[PBEsol on HSE06 geometries] monoclinic HfO2 (P21/c), S on O's site next to Si on Hf's site, charge -1, spin 1/2, on the O site with 4 Hf at a mean 2.20 Å, about C1 symmetry, nucleus: O with 3 Hf at 2.08 to 2.15 Å, 2.72 Å from the atom with the most spin (remark: this charge is never the stable one): ¹⁷O A_iso = -28.4 MHz, axial component of the ¹⁷O hyperfine tensor, (A∥ − A_iso)/2 = -2.40 MHz, C_Q(¹⁷O) = 0.73 MHz, net spin within the atom's Voronoi cell = 0.037 electrons
[HSE06] HfZrO4 (Pc), complex of Mg replacing Hf and Sr replacing Hf, polar orthorhombic phase, Hf and Zr in alternate (001) planes, charge -1, spin 1/2, about C1 symmetry, nucleus: O with 1 O at 1.33 Å, 1 Mg at 2.04 Å, 1 Sr at 2.42 Å and 1 Zr at 2.50 Å, 1.33 Å from the atom with the most spin (remark: this charge is never the stable one): ¹⁷O A_iso = -42.0 MHz, axial component of the ¹⁷O hyperfine tensor, (A∥ − A_iso)/2 = -81.5 MHz, net spin within the atom's Voronoi cell = 0.444 electrons, local s-channel spin population (PAW-sphere projection) = 0.008 electrons, p contribution to the site's PAW-sphere spin magnetisation = 0.382 electrons
[PBEsol on HSE06 geometries] monoclinic ZrO2, Co replacing Zr, charge +2, spin 5/2, about C1 symmetry, nucleus: O with 3 Zr at 2.15 to 2.23 Å, 2.93 Å from the atom with the most spin (remark: a lower, rearranged state exists; the ground state is unsure; another electronic state than HSE06's): ¹⁷O A_iso = -4.55 MHz, axial component of the ¹⁷O hyperfine tensor, (A∥ − A_iso)/2 = -16.1 MHz, C_Q(¹⁷O) = -7.25 MHz, net spin within the atom's Voronoi cell = 0.533 electrons
[DD-PBE0 on HSE06 geometries] α-Al2O3 (R-3c), Y on Al's site next to Zr on Al's site, charge 0, spin 1/2, about C3 symmetry, nucleus: O with 4 Al at 1.86 to 1.99 Å, 3.39 Å from the atom with the most spin, mean of 3 alike: ¹⁷O A_iso = -2.33 MHz, axial component of the ¹⁷O hyperfine tensor, (A∥ − A_iso)/2 = -0.54 MHz, C_Q(¹⁷O) = 2.22 MHz, net spin within the atom's Voronoi cell = 0.008 electrons